When the (100) surface of Zr3Si2 (space group P4/mbm, No. 127) is calculated with r2SCAN, the work function is 3.63 eV.

We ran r2SCAN on the (211) surface of Ta2N (space group P4_2/mnm, No. 136) and found that its work function is 3.72 eV.

When the (0001) surface of Nb2Si2P5 (space group R3m, No. 160) is calculated with r²SCAN+D4, the work function is 5.72 eV.

We ran r2SCAN on the (111) surface of Fe3Co3Rh2 (space group P4/mmm, No. 123) and found that its work function is 4.65 eV.

We ran r²SCAN+rVV10 on the (10-10) surface of Ag2Sn (space group P-3m1, No. 164) and found that its work function is 4.35 eV.

When the (211) surface of Mg3PbO (space group Pm-3m, No. 221) is calculated with r²SCAN+rVV10, the work function is 3.43 eV.

When the (01-18) surface of KIn2Sb2 (space group R-3m, No. 166) is calculated with r²SCAN+rVV10, the work function is 3.48 eV.

We ran r2SCAN on the (102) surface of Ti2Ru4BeSi (space group I4_1/amd, No. 141) and found that its work function is 4.58 eV.

When the (0001) surface of Ta5C4S2 (space group R-3m) is calculated with r²SCAN+D4, the work function is 5.97 eV.

When the (11-2) surface of m-Co4Al13 (space group C2/m, No. 12) (spin polarisation off) is calculated with r2SCAN, the work function is 4.41 eV.

We ran r2SCAN on the (010) surface of Na5Sb (space group Pmmn, No. 59) and found that its work function is 2.37 eV.

We ran r²SCAN+rVV10 on the (131) surface of Li2Sr3Ge3 (space group Cmcm, No. 63) and found that its work function is 3.10 eV.

We ran r2SCAN on the (201) surface of Zr5Mo (space group C2/m) and found that its work function is 3.43 eV.

We ran r2SCAN on the (114) surface of PbLaBi3Nb2O11Te (space group P2_1/m, No. 11) and found that its work function is 4.27 eV.

We ran r2SCAN on the (105) surface of Hf3BN2 (space group Immm, No. 71) and found that its work function is 2.86 eV.

Measurements on Cu3Ge (ε1, orthorhombic, Pmmn) find a work function of 4.47 eV (film, epitaxial on c-plane sapphire, average, calibrated against HOPG, KPFM). We ran r2SCAN on the (103) surface of Cu3Ge (space group I4/mmm, No. 139) and found that its work function is 4.67 eV.

We ran r2SCAN on the (011) surface of LaIr2B2 (space group Fddd, No. 70) and found that its work function is 2.59 eV.

We ran r2SCAN on the (311) surface of TlTe (space group Fm-3m, No. 225) and found that its work function is 5.21 eV.

We ran r2SCAN on the (101) surface of RbTaN2 (space group I-42d, No. 122) and found that its work function is 3.15 eV.

When the (001) surface of LaNi2P2 (space group I4/mmm, No. 139) (spin polarisation off) is calculated with r2SCAN, the work function is 1.86 eV.

When the (011) surface of Ca2Sc4O7 (space group P-1, No. 2) is calculated with r2SCAN, the work function is 3.03 eV.

We ran r2SCAN on the (10-3) surface of Mg4Ti5N9 (space group C2/m) and found that its work function is 3.04 eV.

When the (0001) surface of Lu3C2 (space group P-3m1, No. 164) is calculated with r²SCAN+D4, the work function is 3.61 eV.

When the (102) surface of Ir4ZnGa2Ge3 (space group P2_12_12, No. 18) is calculated with r2SCAN, the work function is 4.47 eV.

When the (10-10) surface of PdTl (space group P63/mmc) is calculated with r2SCAN, the work function is 3.84 eV.

We ran r2SCAN on the (211) surface of tetragonal Mo2B (space group I4/mcm) and found that its work function is 4.69 eV.

We ran r2SCAN on the (01-12) surface of Sc6O5N (space group P-3m1, No. 164) and found that its work function is 2.24 eV.

We ran r2SCAN on the (310) surface of AuHg2 (space group I4/mcm, No. 140) and found that its work function is 4.40 eV.

When the (100) surface of Cu6Zn6Al (space group Fmm2) is calculated with r2SCAN, the work function is 4.67 eV.

When the (100) surface of Li4ZnGa2 (space group Cmcm, No. 63) is calculated with r2SCAN, the work function is 3.75 eV.

We ran r2SCAN on the (011) surface of Ra3Sn (space group Pnma) and found that its work function is 2.29 eV.

We ran r2SCAN on the (221) surface of AgCd3 (space group Pm-3m, No. 221) and found that its work function is 4.11 eV.